DFT (PBEsol) predicts that a (100)-cut slab of CaPd₂As₂ (approximately 9 Å thick, indexed in the ordered unit cell, with Si on the outermost As sites) (remark: doubtful) has an electronic DOS in a window of about ±0.2 eV centered on the Fermi energy of 0.590 states/eV per atom.
DFT (PBE) gives the (010) surface of W3Mo (space group Cmmm) (4.4 Å film) an electronic DOS in a window of about ±0.2 eV centered on the Fermi energy of 0.976 states/eV per atom.
DFT (PBEsol) predicts that the (10-11) surface of Ni3Au2 (space group R-3m) (9.4 Å film) has an electronic DOS in a window of about ±0.2 eV centered on the Fermi energy of 1.392 states/eV per atom, a spin polarization around the Fermi energy of -68.05 % and a largest on-site spin moment of 0.766 μB.
DFT (PBEsol) gives a (110)-cut slab of Rh (thickness of about 13 Å, with substitution of the outermost Rh by Ag) an electronic DOS in a window of about ±0.2 eV centered on the Fermi energy of 1.136 states/eV per atom.
DFT (PBEsol) predicts that Pt₂GaSb (100) (space group Pmn2₁) (7.6 Å thick) has an electronic DOS in a window of about ±0.2 eV centered on the Fermi energy of 0.390 states/eV per atom.
DFT (PBEsol) predicts that Fe₂CoPd (110) (space group P4/mmm) (7.6 Å thick) has an electronic DOS in a window of about ±0.2 eV centered on the Fermi energy of 0.904 states/eV per atom and a largest on-site spin moment of 2.952 μB.
DFT (PBEsol) predicts that TiPdSi₂ (010) (space group P2₁/m) (7.0 Å thick) has an electronic DOS in a window of about ±0.2 eV centered on the Fermi energy of 0.596 states/eV per atom.
DFT (PBEsol) predicts that Au2CuSn (space group P4mm) has an electronic DOS in a window of about ±0.2 eV centered on the Fermi energy of 0.291 states/eV per atom and a mean Fermi velocity ⟨v_F⟩ of 9.545 10⁵ m/s.
PBE+D3(BJ) predicts that Pt₃S₂Se₄ (space group C2/m) (remark: doubtful) has an electronic DOS in a window of about ±0.2 eV centered on the Fermi energy of 0.169 states/eV per atom.
PBE+D3(BJ) gives a 2D sheet of TiSnSSe₃ (space group Cm) (1 layer thick) an electronic DOS in a window of about ±0.2 eV centered on the Fermi energy of 0.201 states/eV per atom.
revPBE gives Pd₂GeSi (100) (space group Pmn2₁) (6.9 Å thick) an electronic DOS in a window of about ±0.2 eV centered on the Fermi energy of 0.360 states/eV per atom.
DFT (PBEsol) gives W₂Mo₃ (space group C2/m) an electronic DOS in a window of about ±0.2 eV centered on the Fermi energy of 0.545 states/eV per atom.
DFT (r2SCAN) gives Cd₂SeTe (100) (space group P4/nmm) (6.3 Å thick) (remark: doubtful) an electronic DOS in a window of about ±0.2 eV centered on the Fermi energy of 0.293 states/eV per atom.
DFT (LDA) predicts that β-Nb₂N (112̄0) (space group P3̄1m) (10.5 Å thick) has an electronic DOS in a window of about ±0.2 eV centered on the Fermi energy of 0.626 states/eV per atom.
DFT (PBEsol) gives La₃Mg (space group Pm3̄m) an electronic DOS in a window of about ±0.2 eV centered on the Fermi energy of 1.282 states/eV per atom.
DFT (LDA) gives MnGaGe (001) (space group P4/nmm) (17.6 Å thick) an electronic DOS in a window of about ±0.2 eV centered on the Fermi energy of 0.645 states/eV per atom, a spin polarization around the Fermi energy of -28.89 % and a largest on-site spin moment of 2.124 μB.
DFT (PBEsol) gives L11 CuNi (112̄0) (5.0 Å thick) (remark: doubtful) an electronic DOS in a window of about ±0.2 eV centered on the Fermi energy of 1.391 states/eV per atom.
DFT (LDA) gives TaNbAsP (space group Imm2) an electronic DOS in a window of about ±0.2 eV centered on the Fermi energy of 0.179 states/eV per atom.
DFT (r2SCAN) predicts that Ni₃Sn₂Sb₂ (110) (space group C2/m) (11.3 Å thick) has an electronic DOS in a window of about ±0.2 eV centered on the Fermi energy of 0.324 states/eV per atom.
DFT (PBE) predicts that Si3CGe2 (space group P3m1) has an electronic DOS in a window of about ±0.2 eV centered on the Fermi energy of 0.132 states/eV per atom.
RPBE predicts that a (0001) film of Ir2Ni (about 13 Å thick ({111} on the underlying cubic axes), with Rh for the outermost Ir) has an electronic DOS in a window of about ±0.2 eV centered on the Fermi energy of 1.470 states/eV per atom, a spin polarization around the Fermi energy of -21.92 % and a largest on-site spin moment of 0.656 μB.
PBE+SOC predicts that the (100) surface of epsilon-HfH2 (space group I4/mmm) (8.7 Å film) has an electronic DOS in a window of about ±0.2 eV centered on the Fermi energy of 0.359 states/eV per atom.
DFT (PBEsol) predicts that a (010) film of NbWMo (about 9 Å thick (on the ordered crystal's own axes)) has an electronic DOS in a window of about ±0.2 eV centered on the Fermi energy of 0.859 states/eV per atom.
DFT (LDA) gives Ta₂NbC₃ (010) (space group Immm) (4.4 Å thick) (remark: doubtful) an electronic DOS in a window of about ±0.2 eV centered on the Fermi energy of 0.370 states/eV per atom.
DFT (PBE) predicts that CoNiGeSi (space group Pmn21) has an electronic DOS in a window of about ±0.2 eV centered on the Fermi energy of 0.358 states/eV per atom.
DFT (PBE) gives the (111) surface of LaIn3 (space group Pm-3m) (10.9 Å film) an electronic DOS in a window of about ±0.2 eV centered on the Fermi energy of 0.543 states/eV per atom.
DFT (PBEsol) predicts that α-Ti (0001) (9.2 Å thick) has an electronic DOS in a window of about ±0.2 eV centered on the Fermi energy of 1.685 states/eV per atom.
vdW-DF-C09 predicts that TiNbCN (space group R3m) has an electronic DOS in a window of about ±0.2 eV centered on the Fermi energy of 0.348 states/eV per atom.
DFT (PBEsol) predicts that PtAgCuZn (110) (space group Pmm2) (8.9 Å thick) has an electronic DOS in a window of about ±0.2 eV centered on the Fermi energy of 0.360 states/eV per atom.
DFT (PBEsol) predicts that AuCu3-type ScIn₃ has an electronic DOS in a window of about ±0.2 eV centered on the Fermi energy of 0.491 states/eV per atom.
WC predicts that GaSe (space group P63/mmc) has an electronic DOS in a window of about ±0.2 eV centered on the Fermi energy of 0.300 states/eV per atom.
DFT (r2SCAN) gives the (10-10) surface of CoNi2Si6 (space group P-3m1) (13.1 Å film) an electronic DOS in a window of about ±0.2 eV centered on the Fermi energy of 0.263 states/eV per atom.